crystal & case & method & remark & result \\
\hline
amorphous SiO$_2$ surface bearing 4.1 OH groups per nm² & reaction O-H* + SiMe2(NMe2)2 → O-SiMe2(NMe2)* + HNMe2 (first ligand exchange), 1.45 nm² cell & r2SCAN+rVV10 & this method missed its lab check on barriers; a higher saddle may lie on the way; one patch of a glass that a learned potential made; other bonds change too; the saddle covers only a later part of the step; the saddle covers only part of the step & barrier for the back reaction of the adsorbed products 1.07 eV \\
dimerized Si(100)-(2×1) with one terminal Si-H bond per dimer atom & etch step (*Si)2(*SiH)SiF + HF(g) + H2O(g) → (*Si)(*SiH)SiF2 + *SiH + H2O(g) (HF breaking the Si-Si back bond, with H2O as the proton's relay; doped with P; P in place of a subsurface Si, two bonds from the site), 1.18 nm² cell & rev-vdW-DF2//r2SCAN+rVV10 & r2SCAN+rVV10 missed its lab check on barriers; for very heavy doping, and the dopant's effect is uncertain by about 0.1 eV & transition-state energy relative to the adsorbed products 0.89 eV \\
hydrogen-passivated (2×1) reconstruction of the germanium (001) surface, outside the reaction site & reaction PH2* + H* → PH* + H2(g) (elimination from an adsorbed fragment; the group's H leaves with the other site's H) at the two atoms of one dimer (Ge-PH2 and Ge-H), 2.56 nm² cell & RPBE//r2SCAN+rVV10 & not checked against measurements; the path's product lies well above the lowest & barrier for the back reaction of the adsorbed products 0.05 eV \\
unpassivated β-Si$_3$N$_4$ (10$\bar{1}$0) surface & etch step HCl(g) → Cl (on 1 Si) + H (on 1 N) (HCl splitting its H-Cl bond, starting over Si and N), 1.32 nm² cell & RPBE//r2SCAN+rVV10 & not checked against measurements; a barrierless path may exist & reverse barrier height 3.43 eV \\